First-principles data

crystal	space group	case	theory	remark	result
Fe2IrB3	R32	-	PBEsol+SOC	-	DOS within ~0.2 eV of E_F 0.530 states/eV per atom
orthorhombic Bi2S2Se	Immm	-	r²SCAN	-	lattice parameter a 4.105 Å; b lattice parameter 5.565 Å; lattice parameter c 13.19 Å; D_calc 6.183 g cm⁻³; mean nearest-neighbour distance 2.828 Å
triclinic C6H16O14	P-1	at p = 1 GPa	M06	doubtful: the run may have ended in a false, metastable or unconverged electronic or spin state	calculated direct band gap 7.862 eV
Pt7Pb	Fm-3m	-	GFN1-xTB (tight binding)	-	V/N 17.7 Å^3/atom
orthorhombic NiPtSi2	Pmc21	in the unit cell of IrPtSi2	r²SCAN	-	Debye temperature from elastic constants 381.8 K
orthorhombic ScAgZn6	Cmmm	ordered Cmmm structure	PET-OMat-S (machine-learned potential)	-	V/N 16.4 Å^3/atom
rhombohedral BaNiF6	R-3m	+4.5% biaxial strain in (0001), no Poisson relaxation	GGA-PBEsol	doubtful	m_e* 2.33 m0
Cd3Zn5Te8	R3m	-	r²SCAN	-	m_e* 0.10 m0
L12 ScIr3	Pm-3m	at p = 2 GPa	BEEF-vdW	-	DOS within ~0.2 eV of E_F 1.051 states/eV per atom; Fermi velocity averaged over the Fermi surface 3.888 10⁵ m/s; Voigt–Reuss–Hill shear modulus 114.1 GPa; E_VRH 296.0 GPa; C11 327.8 GPa; C12 202.1 GPa
rhombohedral Ba2LaTaO6	R-3	-	AM05	-	hole effective mass (harmonic mean over directions) 1.892 m0
rhombohedral InAlTe2	R-3m	-	r²SCAN	doubtful	lattice parameter c 23.25 Å; minimum distance from In to any other atom 3.340 Å
Hf3Nb3Pt2	Pmm2	on the lattice of Ta3Nb3Pt2	r2SCAN+SOC	-	DOS within ~0.2 eV of E_F 0.555 states/eV per atom